Computed values

Compound  Case  Functional  Remark  E − E<sub>start</sub> at s = 0.32 Å [meV per 5-atom cell]  E − E<sub>start</sub> at s = 0.64 Å [meV per 5-atom cell]  E − E<sub>start</sub> at s = 0.97 Å [meV per 5-atom cell]  E − E<sub>start</sub> at s = 1.29 Å [meV per 5-atom cell]  E − E<sub>start</sub> at s = 1.62 Å [meV per 5-atom cell]  E − E<sub>start</sub> at s = 1.95 Å [meV per 5-atom cell]
GaInSSe<sub>2</sub> in a single α-In<sub>2</sub>Se<sub>3</sub>-type layer with bottom-up stacking Se, Ga, S, In, Se  polar form: 4-fold metal down, uniform switching, fixed cell, starting 4-fold down and 6-fold up, s = path length over all atoms  r2SCAN+rVV10  not checked against measurements  12.4  45.5  95.0  158.5  234.4  317.7